Crystal  Space group  System  Method  Remark  CBM effective mass [m_e]
Al1 Ga1 Lu2 N4  C2/m  -  DFT (r2SCAN)  doubtful  0.36
Cu1 S6 Y3  P-1  -  MGGAC  -  1.43
Ba4Tl3InBi4  Cm  -  DFT (r2SCAN)  doubtful  0.27
In5GaAs2P2Sb2  C2  -  hybrid DFT (HSE06)  -  0.04
K2PtSeS  C2/c  -  DFT (r2SCAN)  -  0.58
Bi1 Li2 Lu1 Te4  P2/m  -  AM05  doubtful  0.23
F6 In1 Na1 Sr1  P312  -  DFT (r2SCAN)  -  0.61
Al1 Ga1 Ni4 Sb2 Zr4  I-4  -  DFT (r2SCAN)  doubtful  0.66
Hg2Zn2Se3Te  Pm  -  mBJ  -  0.10
Ga2 N3 Sc1  Imm2  -  DFT-PBEsol  -  0.30
Li1 Mg1 Na1 S2  P3m1  -  DFT-PBEsol  -  0.27
ordered Sr0.5Ca0.5Cl2  P4/nmm  2/2 superlattice  DFT (LDA)  doubtful  0.80
Cd4 Mg1 S2 Te3  Cm  -  DFT-PBEsol  -  0.10
Hg1 Se6 Zn5  P3m1  -  TASK  -  0.16
Hf1 Mg2 N4 Zr1  P2/m  -  DFT-PBEsol  doubtful  0.34
BaCaPdO4  P2/m  -  vdW-DF3-opt1  -  1.64
CsRbAuP  P21/m  -  DFT (r2SCAN)  -  0.41
O3 Zn1 Zr1  R-3  -  DFT-PBEsol  -  2.02
K2SeO3  P-3m1  -  r2SCAN+D3(BJ)  -  1.28
Ag1 Br2 Cs1  R-3m  -  r2SCAN+rVV10+SOC  -  0.31
Na4RaP2  R-3m  -  N12-SX  -  0.14
Cs2RbGaF6  R-3  -  hybrid DFT (HSE06)  -  0.44
Hf1 O6 Sc2 Zn1  R3  -  HLE16  doubtful  3.79
Al1 Ca1 Cl5 F1 In1  P1  -  DFT-PBEsol  doubtful  0.99